First-principles data

## rock-salt SiC (Fm-3m)
DFT (r2SCAN) results
remark: doubtful: it includes the strain energy of another functional's geometry
relative energy vs. the P63mc polymorph: 855.6 meV per atom

## 15R-ZnS (R3m)
revTPSS results
remark: doubtful: it includes the strain energy of another functional's geometry
relative energy vs. the P63mc polymorph: -0.35 meV per atom

## cubic SnS2 (Fd-3m)
DFT (r2SCAN) results
remark: doubtful: it includes the strain energy of another functional's geometry
relative energy vs. the P63mc polymorph: -2.89 meV per atom

## hexagonal WN (P6_3mc), starting prototype: wurtzite
PET-OMAD-S (machine-learned potential) results
relative energy vs. the P63mc polymorph: 146.0 meV per atom